DFT results

r2SCAN predicts that CrMo3N4 [Pm] has an elastic shear modulus of 212 GPa and a Young's modulus of elasticity of 521 GPa.
r2SCAN predicts that RaZnTe2 [I-4m2] has a formation energy from the elements of -1.18 eV atom⁻¹.
PBE predicts that KFe2F7 [Immm] has a formation energy from the elements of -2.36 eV atom⁻¹.
r2SCAN+rVV10 predicts that RbSrBrCl2 [P4/mbm] has a theoretical minimum vertical gap between the valence and conduction bands of 5.29 eV.
r2SCAN gives HfCoSn [F-43m] a formation energy from the elements of -0.35 eV atom⁻¹.
r2SCAN predicts that CoRuAs4 [C2/m] has a V/N of 16.1 Å³ per atom.
HSE06 predicts that hexagonal La2O3 [P-3m1] has a theoretical VBM–CBM gap of 5.29 eV. In experiments on it, the band gap is 5.7 eV.
r2SCAN+U gives Ba3Ni3O8 [P-3m1] a V/N of 14.7 Å³ per atom.
r2SCAN+rVV10 gives Ba2CuO2Cl [P-3m1] a ρ_calc of 4.57 g/cc and a cohesive energy per atom of 4.93 eV atom⁻¹.
r2SCAN+U+rVV10 gives VBr3 [Fddd] a theoretical VBM–CBM gap of 1.21 eV.
r2SCAN predicts that NaAgF3 [Pnma] has a theoretical minimum vertical gap between the valence and conduction bands of 0.58 eV.
PBE predicts that KTiI3 [Cmcm] has a site magnetic moment (max.) of 1.38 μ_B, a volume magnetization μ0M of 0.00 T and an energy of the lowest non-ferromagnetic order relative to the ferromagnetic state of -14 meV per magnetic atom.
r2SCAN predicts that Cs2Fe2O3Se [P63mc] has a site magnetic moment (max.) of 3.39 μ_B, a volume magnetization μ0M of 0.00 T and an energy of the lowest non-ferromagnetic order relative to the ferromagnetic state of -546.6 meV per magnetic atom.
PBE predicts that LiFeCrF6 [P42nm] has a net spin moment of 0.11 μB/atom.
r2SCAN predicts that PaB2 [P6/mmm] (spin-paired calculation) has a bulk modulus B0 of 199 GPa.
r2SCAN gives Ti2Sb [I4/mmm] a formation energy from the elements of -0.55 eV atom⁻¹.